Calculations on an Y-on-Ge substitution (Y_Ge) in rutile GeO2 (charge +1, spin 1, about C2v symmetry, nucleus: Ge with 6 O at 1.88 to 1.92 Å, 4.3 Å from the atom with the most spin, mean of 4 alike) with DD-PBE0 on HSE06 geometries yield a quadrupole coupling eQVzz/h of ⁷³Ge of 16.6 MHz and a net spin on the atom (in its Voronoi cell) of 0.000 electrons.